YbFe2Ge2 in I4/mmm, (101)-oriented surface, outermost layer half a plane of Yb, subsurface Fe by r2SCAN -> out-of-plane displacement of outer ytterbium atoms (positive away from the slab centre) -0.25 Å
Fe2AlGe in P4/mmm, (001)-oriented surface, outermost layer half a plane of AlGe, subsurface 2 Fe by r2SCAN -> out-of-plane displacement of outer aluminum atoms (positive away from the slab centre) -0.19 Å, out-of-plane displacement of outer germanium atoms (positive away from the slab centre) -0.03 Å
Ti6Bi2As in P-62m, (10-10)-oriented surface, outermost layer Ti, subsurface Bi by r2SCAN -> out-of-plane displacement of outer titanium atoms (positive away from the slab centre) -0.25 Å
Co2AlB2 in Cmmm, (111)-oriented surface, outermost layer B, subsurface Co by r2SCAN -> out-of-plane displacement of outer boron atoms (positive away from the slab centre) 0.01 Å
ferruccite (NaBF4) in Cmcm, (001) surface, ending in F over NaBF2 by r2SCAN -> out-of-plane displacement of outer fluorine atoms (positive away from the slab centre) -0.02 Å
Pd13B2 in P-1, (131)-oriented surface, outermost layer Pd13B2, subsurface Pd13B2 by r2SCAN -> out-of-plane displacement of outer boron atoms (positive away from the slab centre) 0.00 Å
ZrIn3 in I4/mmm, (112)-oriented surface, outermost layer ZrIn3, subsurface ZrIn3 by r2SCAN -> out-of-plane displacement of outer zirconium atoms (positive away from the slab centre) -0.20 Å
EuSn in Cmcm, (010) surface, ending in Eu over Sn by r2SCAN -> out-of-plane displacement of outer europium atoms (positive away from the slab centre) -0.10 Å
dolomite calcium magnesium dicarbonate in R-3, (10-14)-oriented surface, outermost layer O, subsurface O and CaMgC2O2 by r2SCAN -> out-of-plane displacement of outer oxygen atoms (positive away from the slab centre) -0.13 Å
LiNbO3-type ZnTiO3 in R3c, (11-20) surface, ending in half a plane of O over half a plane of O and O by r2SCAN -> out-of-plane displacement of outer oxygen atoms (positive away from the slab centre) -0.69 Å
MgB2C2 in Cmce, (111)-oriented surface, outermost layer B, subsurface C, B, C and BC by r2SCAN -> out-of-plane displacement of outer boron atoms (positive away from the slab centre) -0.17 Å
BaMn2F6 in P-31m, (10-11)-oriented surface, outermost layer F, subsurface F and Mn by r2SCAN+U -> out-of-plane displacement of outer fluorine atoms (positive away from the slab centre) -0.09 Å